[r²SCAN molecular dynamics] IGZO (InGaZnO4), O recoil, layered, Ga/Zn-ordered structure, axes b < a < c, bonded to 1 Ga and 3 In, 182-atom cell at 0 K, kicked about 3° off [100], 62° from pointing at a bonded neighbour, on a line that passes 0.9 Å from the In atom 3.9 Å ahead, one trajectory after a recoil of 14.3 eV (remark: may be off, as a trajectory didn't conserve energy well; may depend on the k-points and the cell's size): potential energy over the perfect crystal's (at 313.16 fs) = 9.02 eV
[r²SCAN molecular dynamics] SiO2, recoiling Si atom, α-quartz structure, bonded to 4 O, 180-atom cell at 0 K, kicked about 3° off [0001], 42° from pointing at a bonded neighbour, on a line that passes 0.9 Å from the O atom 4.3 Å ahead, one trajectory after a recoil of 46.9 eV: potential energy over the perfect crystal's (at 36.71 fs) = 32.83 eV, potential energy over the perfect crystal's (at 55.16 fs) = 31.61 eV, potential energy over the perfect crystal's (at 82.89 fs) = 34.92 eV, potential energy over the perfect crystal's (at 124.14 fs) = 33.10 eV, potential energy over the perfect crystal's (at 184.8 fs) = 31.13 eV, potential energy over the perfect crystal's (at 275.71 fs) = 26.93 eV
[r²SCAN molecular dynamics] aluminum arsenide (AlAs) [F-43m, No. 216], As recoil, bonded to 4 Al, 144-atom cell at 0 K, kicked along [0.17 -1 0.01], 48° from pointing at a bonded neighbour, on a line that passes 1.6 Å from the Al atom 4.4 Å ahead, one trajectory after a recoil of 17.2 eV: potential energy over the perfect crystal's (at 677.84 fs) = 10.47 eV